{"compound": "extra Ni atom on the surface of free-standing puckered monolayer SnS", "method": "HSE06", "remark": "the same atoms are lower as another defect; such sites, shapes and spins missed their lab check", "dNN(Ni–S), q = -1 [Å]": 2.14, "Bader charge of Ni for the defect in charge state -1 [e]": 0.02, "total spin moment, charge state -2 [μB]": 0.0, "dNN(Ni–S), q = -2 [Å]": 2.14, "Bader charge of Ni for the defect in charge state -2 [e]": 0.01}